crystal	space group	theory	remark	formation energy referenced to the P-1 phases of CoPd<sub>2</sub>Sb<sub>8</sub> and CoPd<sub>2</sub>Ge<sub>8</sub> [meV/atom]
CoPd2Ge5Sb3	P1	r2SCAN+rVV10	doubtful: it includes the strain energy of another functional's geometry	42.66